First-principles data

hydroxylated α-cristobalite SiO₂(101) (single silanols, 4.9 OH/nm²), surface O atom (bonded to H and Si, and to Hf of the adsorbate; level with the adsorbate-free surface's top heavy atom) beside the adsorbed product of the step O-H* + Hf(OMe)4 → O-Hf(OMe)3* + MeOH, at a coverage of 0.61/nm²
functional: r²SCAN ΔSCF on r²SCAN+rVV10 geometries
remark: its lab check passed, but had no case like this; the product may have lower forms
oxygen 1s ionisation energy referred to the adsorbate-free surface's vacuum level after calibration against a single measured line: 539.51 eV
O 1s binding energy shift relative to the substrate peak: 1.53 eV
initial-state part of BE(O 1s) − BE(substrate O 1s): 1.31 eV
final-state component of the O 1s CLS (referenced to the substrate line): 0.22 eV